Computed values

PET-OMat-S (machine-learned potential) predicts that CSc3Sn in #221 has a polycrystalline shear modulus in the Voigt-Reuss-Hill approximation of 79.54 GPa, a modulus of elasticity (Hill average) of 189.3 GPa, an elastic constant C11 of 220.0 GPa, an elastic constant C12 of 42.64 GPa, an elastic constant C44 of 73.96 GPa and a VRH Poisson's ratio of 0.190. HSE06@PBE gives ordered CsCl0.25Br0.75 in #65 a computed minimum direct band gap of 5.477 eV. PW91 predicts that AlNO4 in P3221 (remark: doubtful: it includes the strain energy of another functional's geometry) has a formation energy of -0.96 eV/atom. DFT (PBE) gives GaAl2Sb3 in Imm2 a V/N of 30.1 Å³/atom. DFT (PBEsol) gives ordered PtGe0.5Si0.5 in #26 (+1.5% [010] uniaxial strain, lateral dimensions fixed) a density of states N(E) averaged over approximately EF ± 0.4 eV of 0.270 states/eV per atom, a strain energy of 2.677 meV/atom and a uniaxial normal stress (compression negative) of 3.586 GPa. SevenNet-l3i5 (machine-learned potential) gives ordered Hf0.25Ti0.75Si in #47 (+3% (010) biaxial strain) a V/N of 15.4 Å³/atom. DFT (PBE) predicts that ScAlN2 in P3m1 (at 16 GPa) (remark: without LO-TO splitting) has a highest Γ-point phonon frequency of 730 1/cm. MS2 gives a two-dimensional structure of O2PbSn an electron effective mass of 0.51 m_e.